{"formula": "K2WCl6 (potassium hexachlorotungstate(IV))", "sg": "Fm-3m", "case": "cesium atom occupying a potassium lattice site (Cs_K), 1 out of 8", "xc": "DFT-PBE", "substitutional energy [eV]": -0.23}
{"formula": "As3Ga5P2", "sg": "R3m", "case": "carbon atom occupying a phosphorus lattice site (C_P) (site 2 of 2), 1 out of 8", "xc": "DFT (LDA)", "remark": "doubtful: it includes the strain energy of another functional's geometry", "substitutional energy [eV]": 3.01}
{"formula": "Si3Ge9N16", "sg": "P1", "case": "Al substituting for Ge (site 2 of 9), 1 in 9", "xc": "SevenNet-l3i5 (machine-learned potential)", "substitutional energy [eV]": -1.29}
{"formula": "CN2Nb2Ta", "sg": "P3m1", "case": "chlorine atom occupying a carbon lattice site (Cl_C), 1 out of 4", "xc": "PET-MAD-S 1.6 (machine-learned potential)", "substitutional energy [eV]": 1.63}